DFT results

At the optPBE-vdW level, substitutional Ti on the Sc site in Sc2Rh5B2Ge (P4/mbm, #127) (1 in every 8 substituted) shows a density of states within about 0.4 eV of the Fermi energy of 0.323 states/eV per atom. According to LDA, a neutral interstitial H atom in Zr3SeTe5 (P3m1, #156) (36-atom simulation cell) has a density of states within about 0.4 eV of the Fermi energy of 0.306 states/eV per atom. At the HSE06 level, a neutral native Se interstitial in LaY4Se5 (R-3m, #166) (30-atom simulation cell) shows a density of states within about 0.4 eV of the Fermi energy of 0.377 states/eV per atom. According to PBEsol, PtAu7 (Fm-3m, #225) has a density of states within about 0.4 eV of the Fermi energy of 0.288 states/eV per atom. According to r2SCAN, In2HgTe2 (P-1, #2) has a density of states within about 0.4 eV of the Fermi energy of 0.342 states/eV per atom. According to PBEsol, substitutional Zn on the Au site (next to 9 Au and 1 In) in Au5In (P4/mmm, #123) (1 in every 20 substituted) has a density of states within about 0.4 eV of the Fermi energy of 0.332 states/eV per atom. At the HSE06+D3(BJ) level, TiPt3Se8 (P-3m1) shows a density of states within about 0.4 eV of the Fermi energy of 0.133 states/eV per atom. At the PBEsol level, Ta2W5 (R-3m, #166) shows a density of states within about 0.4 eV of the Fermi energy of 0.413 states/eV per atom. At the PBEsol level, Ag substituting for In in rock-salt InP (Fm-3m) (6.25% Ag) shows a density of states within about 0.4 eV of the Fermi energy of 0.466 states/eV per atom. At the PBEsol level, a neutral interstitial B atom in Al5Ge (Cmmm, #65) (36-atom simulation cell) shows a density of states within about 0.4 eV of the Fermi energy of 0.393 states/eV per atom. According to HSE06, substitutional Ag on the Pt site (next to 12 Pt) in MoPt4 (I4/mmm, #139) (2.78% Ag doping) has a density of states within about 0.4 eV of the Fermi energy of 0.692 states/eV per atom. According to PBEsol, CaY2Ag6 (P6/mmm, #191) has a density of states within about 0.4 eV of the Fermi energy of 0.589 states/eV per atom.